DFT results

When gaseous SiI3N(C(CH3)(NCH(CH3)2))(CH(CH3)2) is calculated with PBE0-D3(BJ), the Si-N distance is 1.81 Å, the shortest Si-I distance is 2.490 Å and the longest Si-I distance is 2.56 Å.
We ran HSE06 on r2SCAN geometries on an O atom (bonded to 1 Ga and 3 Zn; 2.87 Å from the defect) at an O vacancy (charge 0; the missing O was bonded to 1 Ga and 3 Zn; nearest metals Ga at 1.6 Å, Zn at 1.8 Å, Zn at 1.8 Å, Zn at 3.1 Å and Ga at 3.4 Å) in InGaZnO<sub>4</sub> (amorphous, quench rate = 3 K/ps) (remark: such values missed their lab check; a learned potential made the glass) and found that its quadrupole coupling C_Q of ¹⁷O is 1.72 MHz.
We ran r2SCAN meta-GGA on cubic InP [F-43m] ([100] tensile test at a constant confining pressure of 8 GPa, other stresses relaxed, stress and strain measured from the hydrostatically compressed state) (remark: past the first instability in r2SCAN) and found that its transverse strain (along [010], at 33.8% tensile strain) is -10.6 % and its transverse strain (along [010], at 35% tensile strain) is -11.3 %.
When CF2 adsorbed on bare Ni(111) (coverage 1.20 per nm², intact) is calculated with r2SCAN+rVV10, the shortest bond from adsorbate C to surface Ni is 1.89 Å and the largest change in C-F bond length on adsorption is 0.057 Å.
We ran r2SCAN+rVV10 on the reaction MoCp2H2 → MoH(C5H5)2* + H* (MoCp2H2 = bis(cyclopentadienyl)dihydridomolybdenum) at a full inhibitor layer of acetylacetone (enol) (bound by Hacac → C5H7O2* + ½ H2; 2.7 per nm²), less one molecule per cell, on bare W(110) (1.48 nm² cell) (remark: not checked against measurements) and found that its reaction energy (from the separated reactants to the adsorbed products) is -2.95 eV.
When Zr on Rh's site at the intrinsic stacking fault on (111) in Rh [Fm-3m] is calculated with r2SCAN meta-GGA (remark: not checked against measurements), the segregation energy (on the site nearest the fault plane, negative if bound) is -0.219 eV.
When W in an interstitial position (W<sub>i</sub>) in tetragonal ZrO<sub>2</sub> [P4<sub>2</sub>/nmc] is calculated with r2SCAN with HSE06 band edges (remark: a lower state may be missing; spin-orbit coupling matters here, and is left out; less sure for a partly filled d or f shell; an unsure finite-size correction; the host's gap may be too narrow), the transition level above valence band (+4/+2) is 2.87 eV and the transition level below conduction band (+4/+2) is 2.84 eV.
When the gas-phase DI channel e⁻ + ReOF → 2e⁻ + ReF⁺ + O is calculated with r2SCAN-D4//ωB97X-D3(BJ) (remark: not checked against measurements), the thermochemical threshold energy at 0 K is 15.12 eV.
When tetragonal (P42/nmc) ZrO2 with uncompensated vacancies on 6.25% of the O sites (stress-free, Zr32O60 cell) is calculated with DFT-LDA (remark: not checked against measurements), the shortest edge of the pseudocubic cell is 5.020 Å, the middle edge of the pseudocubic cell is 5.020 Å and the longest edge of the pseudocubic cell is 5.092 Å.
When the reaction HfCp(NMe2)3 → C11H22HfN3* + H* (by C-H scission; HfCp(NMe2)3 = (cyclopentadienyl)tris(dimethylamido)hafnium) on pristine Cu(111) (0.88 nm² periodic slab, gas held at 10 Pa) is calculated with transition-state theory on rev-vdW-DF2//r2SCAN+rVV10 (remark: this method missed its lab check on sticking probabilities), the log10 of the reverse rate constant in s⁻¹ (250 °C) is 11.3 and the log10 of the reaction probability per collision (250 °C) is -2.5.
We ran DFT-LDA on Gd-substituted wurtzite GaN (4.17% cation-site substitution) (cell and ions relaxed to zero stress, single Ga<sub>46</sub>Gd<sub>2</sub>N<sub>48</sub> SQS cell) (remark: the same calculation in r2SCAN+rVV10 missed its lab check) and found that its optical permittivity perpendicular to c is 5.82 and its optical permittivity along c is 5.97.
When the reaction Mo(CO)6 → Mo(CO)5* + CO at a full inhibitor layer of (dimethylamino)dimethyl(octyl)silane (bound by SiMe2(nOct)(NMe2) + H* → SiC10H23* + C2H7N; 2.7 per nm²) on amorphous Al<sub>2</sub>O<sub>3</sub> surface bearing 7.2 OH groups per nm² (1.11 nm² supercell) is calculated with r2SCAN+rVV10 (remark: not checked against measurements; from a constrained structure, not a true saddle; one patch of a glass that a learned potential made; the slab has a lower form), the transition-state energy (relative to the separated reactants) is 5.62 eV and the activation barrier (from the adsorbed state) is 6.34 eV.